DFT results

formula, space group, system, theory, remark, result
RhAl, #221, Cu replacing Rh, RPBE + defect scattering theory, not checked against measurements, residual resistivity in the dilute limit 7.27 μΩ cm per at.%
amorphous SiO2 with 4.1 OH per nm², -, "trimethylaluminium adsorbed on a full inhibitor layer of acetic acid (bound by AcOH + OH* → C2H3O2* + H2O; 3.4 per nm²), 1.45 nm² cell", transition-state theory on ωB97M-V//r2SCAN+rVV10, not checked against measurements; one patch of a glass that a learned potential made; the slab has a lower form; with estimated vibrations, Arrhenius activation energy of molecular desorption (250 °C) 1.20 eV; log10 of the rate constant of molecular desorption in s⁻¹ (150 °C) 4.6; log10 of the rate constant of molecular desorption in s⁻¹ (250 °C) 7.3; log10 of the rate constant of molecular desorption in s⁻¹ (350 °C) 9.1
EI fragmentation MnH(CO)₅ + e⁻ → [CO]⁺ + MnH(CO)₄ + 2e⁻ (gas phase), -, -, r2SCAN-D4//ωB97X-D3(BJ), not checked against measurements, thermochemical threshold energy at 0 K 15.92 eV
β-ZrF₄(100) slab with one ZrF₄ unit added, -, "reaction Zr* + 4 F* + 4 CH4(g) → Zr(CH3)4(g) + 4 HF(g) at the added Zr atom (originally bonded to 6 F), 1.54 nm² cell", rev-vdW-DF2//r2SCAN+rVV10, r2SCAN+rVV10 missed its lab check on which materials etch, overall reaction energy per atom removed 11.16 eV
low-density amorphous InGaZnO₄ (4.75 g/cm³), -, "O atom (bonded to 2 In, 1 Ga and 1 Zn at 1.86 to 2.56 Å), defect-free, quenched sample 3", LAK on r2SCAN geometries, "such values missed their lab check; a learned potential made the glass; the sign means little, as η is near 1", quadrupole coupling C_Q of ¹⁷O -2.85 MHz
gas-phase reaction InH2(SiMe3) → InH + SiHMe3, -, -, transition-state theory on CCSD(T)//PBE0-D3(BJ), not checked against measurements, log10 of the high-pressure rate constant in s⁻¹ (200 °C) -1.4; log10 of the high-pressure rate constant in s⁻¹ (300 °C) 0.9; log10 of the high-pressure rate constant in s⁻¹ (400 °C) 2.6
gaseous MoCl(NMe2)⁻, -, "sextet, anion of: chloro(dimethylamido)molybdenum", r2SCAN-D4//ωB97X-D3(BJ), a ground state's spin is unsure, electronic energy of the quartet relative to the sextet 0.41 eV
gas-phase reaction SiEtF3 → SiF3 + Et, -, -, ωB97M-V//PBE0-D3(BJ), -, bond dissociation enthalpy at 298 K 414.8 kJ/mol; Gibbs energy of reaction at 298 K and 1 bar 359 kJ/mol; Gibbs energy of reaction at 500 K and 1 bar 321 kJ/mol; Gibbs energy of reaction at 700 K and 1 bar 283 kJ/mol
"amorphous mixed oxide of indium, gallium and zinc in the atomic proportions 3:2:1", -, "Ga atom (bonded to 4 O; 3.20 Å from the defect) at interstitial H (charge -1; as H on metal; nearest metals In at 1.7 Å, Zn at 2.8 Å, In at 3.1 Å, Ga at 3.2 Å and Ga at 3.2 Å)", HSE06 on r2SCAN geometries, such values missed their lab check; a learned potential made the glass; usually not the lowest form at this charge, quadrupole coupling C_Q of ⁷¹Ga 16.7 MHz
amorphous In-Ga-Zn oxide (In:Ga:Zn = 2:1:3), -, "Zn atom (neighbours O at 1.93, 1.93, 1.98 and 2.01 Å; nearest metal Zn at 2.84 Å; 4.86 Å from the defect) at an O vacancy (charge +1; the missing O was bonded to 1 In and 2 Zn; nearest metals In at 1.4 Å, Zn at 2.5 Å, Zn at 2.8 Å, In at 3.0 Å and Zn at 3.2 Å)", HSE06 on r2SCAN geometries, a learned potential made the glass; this form is never the stable one in HSE06, net s spin on the atom (in its PAW sphere) 0.004 electrons; net p spin on the atom (in its PAW sphere) 0.006 electrons; net d spin on the atom (in its PAW sphere) 0.002 electrons
breakdown of CCHCHCCHO already adsorbed on iridium (111) into CHCHCCHO* and adsorbed C, -, -, rev-vdW-DF2, not checked against measurements, reaction energy (each species adsorbed separately) 0.13 eV
a-In-Zn-O (cation ratio In:Zn = 1:1), -, "O atom (bonded to 3 In and 1 Zn; 3.64 Å from the defect) at an O vacancy holding one H (charge +1; as H on metal; the missing O was bonded to 3 In and 1 Zn; nearest metals In at 2.0 Å, In at 2.3 Å, In at 2.5 Å, Zn at 2.6 Å and Zn at 2.6 Å)", HSE06 on r2SCAN geometries, such values missed their lab check; a learned potential made the glass, quadrupole coupling C_Q of ¹⁷O 2.11 MHz
ScAl7N8, Cm, "Si on N's site, an ordered alloy, on the 2a site with 4 Al neighbours at a mean 1.94 Å", DD-RSH-CAM, this method missed its lab check on levels, zero phonon line (hole capture at charge -1) 3.27 eV; relaxation energy (hole capture at charge -1) 0.64 eV; mean phonon energy (hole capture at charge -1) 75 meV; lower bound on the Huang Rhys factor (hole capture at charge -1) 8.5; classical barrier to nonradiative capture (hole capture at charge -1) 2.70 eV; emission peak if radiative (hole capture at charge -1) 2.63 eV
Ta(CH₃)₂* → Ta(CH₃)* + CH₃* on Si-terminated TaSi₂(101̄2), -, -, r2SCAN+rVV10//rev-vdW-DF2, the same calculation in rev-vdW-DF2 missed its lab check, activation barrier from the adsorbed reactant 0.28 eV
"clean, stepped (001) surface of silicon (2×1, SB steps, rebonded edge)", -, "reaction SiHCl3(g) → SiCl3* + H* (dissociative adsorption) at two neighbouring rebonded atoms at a step's foot (bare Si and bare Si), 4.73 nm² cell", HSE06-D3(BJ)//r2SCAN+rVV10, "not checked against measurements; the steps were kept buckled, though a level form with spins is lower in some methods", adsorption energy before reaction (negative if bound) -0.66 eV
bare Co(0001), -, "Si atom (in SiH3; bonded to 3 H, and to 3 Co of the surface) of reacted SiH4 (split into SiH3 (on Co) and H (on Co)), coverage 1.19 per nm²", RPBE ΔSCF on r2SCAN+rVV10 geometries, not checked against measurements; other products may be lower, "core-level Si 2p3/2 binding-energy shift (relative to Si bonded to 4 H in gaseous SiH4, after adding the adsorbate-free surface's work function) -2.59 eV"
amorphous In-Ga-Zn oxide (In:Ga:Zn = 1:2:1), -, O atom (of those within 4 Å) whose 1s level changes most at an O vacancy holding one H (charge +1), r²SCAN, such values missed their lab check; a learned potential made the glass; some sites include a lasting rearrangement of the glass, size of the quadrupole coupling C_Q of ¹⁷O (mean over 12 sites) 4.59 MHz; size of the quadrupole coupling C_Q of ¹⁷O (lowest of 12 sites) 1.72 MHz; size of the quadrupole coupling C_Q of ¹⁷O (highest of 12 sites) 6.58 MHz; scatter (1σ) of the size of the quadrupole coupling C_Q of ¹⁷O (over 12 sites) 1.71 MHz
a-Ga-Zn-O (cation ratio Ga:Zn = 5:1), -, "O atom (bonded to 3 Ga; 3.67 Å from the defect) at interstitial H (charge +1; as a hydroxyl; nearest metals Ga at 2.4 Å, Ga at 2.6 Å, Ga at 2.6 Å, Ga at 2.8 Å and Ga at 3.4 Å)", r²SCAN, such values missed their lab check; a learned potential made the glass; includes a lasting rearrangement of the glass, quadrupole coupling C_Q of ¹⁷O 5.63 MHz; field-gradient asymmetry η 0.60
added Re atom in a-Ru₅₀Ta₅₀, -, "relaxed from the largest voids, mean over sites", r²SCAN, a learned potential made the glass, Bader charge of Re (at rest) -0.56 e; Bader volume of Re (at rest) 17.8 Å³; magnetic moment of Re (at rest) 0.0 μB; distance from Re to its nearest atom (at rest) 2.47 Å
Al monomer on Al(100), -, -, r2SCAN+rVV10, -, distance to the nearest Al atom (at its lowest site) 2.65 Å; height above the clean surface's outermost atom (at its lowest site) 1.60 Å; magnitude of its Hirshfeld spin moment (at its lowest site) 0.23 μB
gas-phase reaction SiH3Me → SiH2Me + H, -, -, PBE0-D3(BJ), -, bond dissociation enthalpy at 298 K 368.0 kJ/mol; reaction entropy at 298 K and 1 bar 127 J/(mol K)
F-covered bixbyite Y₂O₃(111) with 3.1 F atoms per nm², -, "reaction Y* + 3 F* + 3 Al(CH3)3(g) → Y vacancy + Y(CH3)3(g) + 3 AlF(CH3)2(g) at a top Y atom (originally bonded to 3 O and 3 F), 1.94 nm² cell", ωB97M-V//r2SCAN+rVV10, r2SCAN+rVV10 missed its lab check on which materials etch, overall reaction energy per atom removed 10.86 eV
cubic GaAs, -, "O replacing As, charge +1", HSE06 (partly with r2SCAN force constants) + T-matrix, not checked against measurements; the defect's scattering is probably a little low; a weak resonance can come from the cell's size, resonant phonon-scattering frequency 3.6 THz
gas-phase dissociative ionization e⁻ + C6H5I → Ph + I⁺ + 2 e⁻, -, parent molecule: iodobenzene, r2SCAN-D4//ωB97X-D3(BJ), -, thermochemical threshold energy at 0 K 13.09 eV
bare TiSi₂ (C54) (001), -, "inhibitor layer of trimethoxy(propyl)silane (bound by Si(nPr)(OMe)3 → SiC5H13O2* + CH3O*), 1.57 nm² cell", r2SCAN+rVV10, this method missed its lab check on layers' densities and losses; sensitive to the site; the slab has a lower form, saturation coverage (until sites run out or further molecules gain over 0.5 eV less than the first) 1.3 molecules per nm²
the gas-phase dissociative electron attachment e⁻ + TeH(NCO) → TeH⁻ + NCO, -, -, PBE0-D3(BJ)//ωB97X-D3(BJ), not checked against measurements, thermochemical threshold energy at 0 K 0.44 eV
"amorphous mixed oxide of indium, gallium and zinc in the atomic proportions 1:1:2", -, "In atom (bonded to 5 O; 2.51 Å from the defect) at interstitial H (charge -1; as a hydroxyl; nearest metals In at 2.5 Å, In at 2.6 Å, Zn at 2.6 Å, Zn at 2.8 Å and In at 2.9 Å)", r²SCAN, "such values missed their lab check, which had only other elements; a learned potential made the glass; metals trap two of the electrons, and in HSE06 such forms are almost never as stable as charge +1", quadrupole coupling C_Q of ¹¹⁵In 147 MHz; field-gradient asymmetry η 0.62
reactant complex of the gas-phase reaction Ru(tmm)(CO)2 + Si(OOH)(OSiH3)3 → RuH(OOSi(OSiH3)3)(tmm)(CO)2, -, singlet; second reactant: a molecular model of a hydroperoxide; surface modeled: silica; tmm: trimethylenemethane, PW6B95-D3(BJ)//ωB97X-D3(BJ), not checked against measurements, enthalpy at 298 K relative to the separated reactants -129.3 kJ/mol
amorphous ZrF4, -, "reaction Zr* + 4 F* + 2 Sn(acac)2(g) → Zr vacancy + ZrF2(acac)2(g) + 2 SnF(acac)(g) at a top Zr atom (originally bonded to 6 F), 1.39 nm² cell", ωB97M-V//r2SCAN+rVV10, r2SCAN+rVV10 missed its lab check on which materials etch; one site of one small amorphous model, overall reaction energy per atom removed 2.08 eV
germanium–iodine neutral-atom pair in isolation, -, "lowest electronic state found, spin-unrestricted", scalar-relativistic r2SCAN, -, net number of unpaired spins (1.3 Å apart) 1; net number of unpaired spins (1.4 Å apart) 1; net number of unpaired spins (1.5 Å apart) 1; net number of unpaired spins (1.6 Å apart) 1; net number of unpaired spins (1.8 Å apart) 1; net number of unpaired spins (2 Å apart) 1
gas-phase dissociative electron attachment e⁻ + TMDSO → (CH3)2SiHOSiH(CH2)CH3 + H⁻, -, "parent molecule: 1,1,3,3-tetramethyldisiloxane", PBE0-D3(BJ)//ωB97X-D3(BJ), not checked against measurements, thermochemical threshold energy at 0 K 3.60 eV
elementary step MoO₂(C₂H₅)Cl* + * → MoO₂Cl* + C₂H₅* on Mo(110), -, -, RPBE//rev-vdW-DF2, "the barrier may be too low, as DFT didn't follow the whole path; an earlier saddle may be higher", activation barrier from the adsorbed reactant 0.38 eV